DFT results

1. the aqueous cleavage of the Hf-O bond of Hf(OH)F2-OHf(OH)3 (a cluster model of HfO2) by H3PO4, 3 further explicit waters, etchant at 1 mol/L, an alternative to the lowest path found, a path on which the metal first binds the new group: r2SCAN-D4/SMD//B3LYP-D4 (remark: this method missed its lab check; the metal has fewer neighbors than in many solids, so may react far more easily than its film; the metal may hold too few waters; ωB97M-V's barriers on metals are below measured ones; forms with a further bridge, which can be much lower, were left out) free energy of activation ΔG_act (25 °C, max. rise from reactants or any prior minimum) 56.3 kJ/mol
2. the aqueous cleavage of the Si-Sb bond of SiH2(OH)-SbH2 (a cluster model of antimony-doped silicon) by water (helped by NH3), 3 further explicit waters, etchant at 1 mol/L, an alternative to the lowest path found, direct path with no adduct: ωB97M-V/C-PCM//B3LYP-D4 (remark: this method missed its lab check) free energy of activation ΔG_act (25 °C, max. rise from reactants or any prior minimum) 52.8 kJ/mol
3. acid hydrolysis of the Si–Si bond in the silicon cluster model SiF3-SiH3 by H3O⁺ in aqueous solution, microsolvated by 3 extra waters, 1 mol/L etchant, associative route: ωB97M-V/SMD//B3LYP-D4 (remark: this method missed its lab check; probably too high, as the hydronium must stay beside the bond) free energy of activation ΔG_act (25 °C, max. rise from reactants or any prior minimum) 169.8 kJ/mol, log10 of the reaction rate per bond in 1/s from the Eyring equation at 25 °C with 1 M etchant -16.9, log k2 (Eyring, per bond, k2 in M⁻¹ s⁻¹, 25 °C, infinite dilution) -16.9
4. aqueous reaction SiF3-N(SiH3)2 + OH⁻ (Si–N scission, SiN_x cluster model), 1 extra explicit H2O, 1 M etchant, associative mechanism: ωB97M-V/C-PCM//B3LYP-D4 (remark: this method missed its lab check; with so few waters the barrier may be far off; ωB97M-V's Si-N barriers are far below those from measured etch rates) free energy of activation ΔG_act (25 °C, max. rise from reactants or any prior minimum) 98.0 kJ/mol, log10 of the reaction rate per bond in 1/s from the Eyring equation at 25 °C with 1 M etchant -4.4
5. aqueous oxidation of the Si-Si bond of SiH2(NH2)-SiH3 (a cluster model of silicon-rich nitride) by HO2⁻, +3 explicit H₂O, c(etchant) = 1 mol/L, stepwise oxidation, alternative to the most favorable path found: ωB97M-V/C-PCM//B3LYP-D4 (remark: this method missed its lab check) free energy of activation ΔG_act (25 °C, max. rise from reactants or any prior minimum) 40.0 kJ/mol
6. the aqueous oxidation of the Ge-Si bond of Ge(SiH3)(OH)2-SiH3 (a cluster model of SiGe) by H2O2, 6 further explicit waters, etchant at 1 mol/L, an alternative to the lowest path found, multistep oxidation: PBE0-D3(BJ)/SMD//B3LYP-D4 (remark: this method missed its lab check; rough, as a constrained structure stands in for a saddle; ωB97M-V's barriers for Ge and SiGe are far above those from measured etch rates) free energy of activation ΔG_act (25 °C, max. rise from reactants or any prior minimum) 74.1 kJ/mol
7. attack of HF(aq) that breaks the Si–N bond of Si(OH)3-NHSi(NH2)3 (a cluster representing silicon nitride), microsolvated by 3 extra waters, 1 mol/L etchant, associative route: LC-ωPBE-D3(BJ)/SMD//B3LYP-D4 (remark: this method missed its lab check; ωB97M-V's Si-N barriers are far below those from measured etch rates) free energy of activation ΔG_act (25 °C, max. rise from reactants or any prior minimum) 52.9 kJ/mol, log10 of the reaction rate per bond in 1/s from the Eyring equation at 25 °C with 1 M etchant 3.5
8. the aqueous cleavage of the Si-C bond of Si(CH3)(OH)2-CH3 (a cluster model of a low-k organosilicate) by acid hydrolysis with H3O⁺, 3 further explicit waters, etchant at 1 mol/L, dissociative path: ωB97M-V/SMD//B3LYP-D4 (remark: this method missed its lab check; probably too high, as the hydronium must stay beside the bond) free energy of activation ΔG_act (25 °C, max. rise from reactants or any prior minimum) 161.9 kJ/mol, log10 of the reaction rate per bond in 1/s from the Eyring equation at 25 °C with 1 M etchant -15.6, log k2 (Eyring, per bond, k2 in M⁻¹ s⁻¹, 25 °C, infinite dilution) -15.6
9. oxidation of Si(SiH3)F2-H at its Si-H bond by H2O2 with added NH3 in aqueous solution (cluster model of Si), +3 explicit H2O, [preassociated etchant] = 1 M, stepwise oxidation: LC-ωPBE-D3(BJ)/SMD//B3LYP-D4 (remark: this method missed its lab check) Δ‡G at 25 °C (greatest increase from the reactants or any preceding local minimum, counting those off the path) 99.2 kJ/mol, log₁₀(k_TST/s⁻¹) per bond (25 °C, [preassociated etchant] = 1 M) -4.6
10. reaction of H3PO4 with Si(OH)3–OSiH3 (model compound for SiO2) that cleaves the Si–O linkage in aqueous solution, no additional explicit waters, 1 M etchant, associative pathway: ωB97M-V/C-PCM//B3LYP-D4 (remark: this method missed its lab check) free energy of activation ΔG_act (25 °C, max. rise from reactants or any prior minimum) 76.1 kJ/mol, log10 of the reaction rate per bond in 1/s from the Eyring equation at 25 °C with 1 M etchant -0.5
11. Si-Si bond of the SiGe cluster model SiF3-Si(SiH3)2GeH3 undergoing oxidation by HO2⁻ in aqueous solution, +3 explicit H₂O, c(etchant) = 1 mol/L, stepwise oxidation, alternative to the most favorable path found: r2SCAN-D4/SMD//B3LYP-D4 (remark: this method missed its lab check; rough, as a constrained structure stands in for a saddle) free energy of activation ΔG_act (25 °C, max. rise from reactants or any prior minimum) 32.4 kJ/mol
12. neutral In–As bond hydrolysis in In(OH)2(H2O)–AsH2 (InAs cluster model) in water, without additional explicit water molecules, etchant 1 mol L⁻¹, hydrolysis route: PBE0-D3(BJ)/SMD//B3LYP-D4 (remark: this method missed its lab check; the metal has fewer neighbors than in many solids, so may react far more easily than its film; the metal may hold too few waters; ωB97M-V's barriers on metals are below measured ones) free energy of activation ΔG_act (25 °C, max. rise from reactants or any prior minimum) 101.9 kJ/mol, per-bond log10 TST rate (rate in s⁻¹) in water alone at T = 25 °C -5.1
13. the aqueous cleavage of the Si-C bond of Si(OH)3-CH2F (a cluster model of a low-k film, as made or after a plasma) by acid hydrolysis with H3O⁺, 3 further explicit waters, etchant at 1 mol/L, associative path: r2SCAN-D4/SMD//B3LYP-D4 (remark: this method missed its lab check; probably too high, as the hydronium must stay beside the bond) free energy of activation ΔG_act (25 °C, max. rise from reactants or any prior minimum) 176.3 kJ/mol, log10 of the reaction rate per bond in 1/s from the Eyring equation at 25 °C with 1 M etchant -18.1
14. aqueous cleavage of the Si-C bond of SiH-CH2 at a corner of the cage Si4(CH2)6, whose other corners bear H (a cluster model of SiC) by water, +3 explicit H2O, pure H2O, direct, no adduct, not the lowest path found: LC-ωPBE-D3(BJ)/SMD//B3LYP-D4 (remark: this method missed its lab check) free energy of activation ΔG_act (25 °C, max. rise from reactants or any prior minimum) 236.4 kJ/mol
15. the aqueous cleavage of the Si-Si bond of Si(OH)3-SiH2F (a cluster model of silicon) by OH⁻, 3 further explicit waters, etchant at 1 mol/L, associative path: r2SCAN-D4/SMD//B3LYP-D4 (remark: this method missed its lab check) free energy of activation ΔG_act (25 °C, max. rise from reactants or any prior minimum) 52.3 kJ/mol, log10 of the reaction rate per bond in 1/s from the Eyring equation at 25 °C with 1 M etchant 3.6
16. Si-C bond of Si(OH)3-CF3 cleaved by water in aqueous solution (a cluster model of an as-made or plasma-treated low-k film), extra explicit H2O: 3, medium: pure water, mechanism: associative: r2SCAN-D4/SMD//B3LYP-D4 (remark: this method missed its lab check) free energy of activation ΔG_act (25 °C, max. rise from reactants or any prior minimum) 88.8 kJ/mol, per-bond log10 TST rate (rate in s⁻¹) in water alone at T = 25 °C -2.8